DFT-r2SCAN predicts that the H-S pair (interstitial H and S on Mo's site) in Mo (Im-3m) (108-site supercell, 2.18 Å apart, sharing no host neighbours, H beside 3 Mo) has a change in the relaxation volume on pairing of 2.3 Å³, a largest displacement of a host atom of 0.09 Å, a Bader charge of H of -0.42 e, a shortest H-Mo distance of 1.84 Å, a Bader charge of S of -1.00 e and a shortest S-Mo distance of 2.40 Å.